Simulation summary

a mean-field microkinetic model on r2SCAN+rVV10//rev-vdW-DF2 (worse than guessing on published processes) run on thermal ALD of W on W(110) from WOF4, then CH3CH2I, then H2, doses: 10 Pa for 2 s then 100 Pa for 10 s then 100 Pa for 10 s, with 5 s purges (remark: this model missed its lab check; saturation is unsure, as dense layers rebuild the surface; no growth of W, with solid WC favoured; that may be false, as this functional puts deposition too far uphill; the outcome rests on a by-product's vapour pressure, which is very unsure) finished: net W growth per cycle at 200 °C = 0.00 atoms/nm²